When the aqueous conversion of [WO2(C2H3O2)2(OH)2]²⁻ (distorted octahedral, singlet, ligand bound by 2 carboxyl O) to [WO3(C2H3O2)2]²⁻ (octahedral, singlet, ligand bound by 3 carboxyl O) (balanced by liquid water; ligand, in any protonation state: acetate) is calculated with LC-ωPBE-D3(BJ)/SMD//B3LYP-D4 with no outer waters (remark: not checked against measurements), the standard-state Gibbs free energy change (25 °C) is 2.1 kJ mol⁻¹. When the aqueous conversion of [Co(SO4)(OH)(H2O)4]⁻ (octahedral, quartet, ligand bound by 1 sulfuryl O) to [Co(SO4)(OH)(H2O)3]⁻ (trigonal bipyramidal, quartet, ligand bound by 1 sulfuryl O) (balanced by liquid water; ligand, in any protonation state: sulfate) is calculated with PBE0-D3(BJ)/SMD//B3LYP-D4 with no outer waters (remark: not checked against measurements), the standard-state Gibbs free energy change (25 °C) is -1.8 kJ mol⁻¹. We ran r2SCAN-D4/SMD//B3LYP-D4 with no outer waters on the aqueous conversion of [Mo(OH)4(H2O)2] (distorted octahedral, triplet) to [Mo(OH)4(H2O)] (trigonal bipyramidal, triplet) (balanced by liquid water) (remark: not checked against measurements) and found that its standard-state Gibbs free energy change (25 °C) is -6.5 kJ mol⁻¹. When the aqueous conversion of [Hf(C6H4O2)(OH)2(H2O)2] (distorted octahedral, singlet, ligand bound by 2 phenolic O) to [Hf(C6H5O2)(OH)3(H2O)2] (octahedral, singlet, ligand bound by 1 phenolic O, protonated at phenolic O) (balanced by liquid water; ligand, in any protonation state: catecholate) is calculated with PBE0-D3(BJ)/SMD//B3LYP-D4 with no outer waters (remark: not checked against measurements), the standard-state Gibbs free energy change (25 °C) is 13.7 kJ mol⁻¹.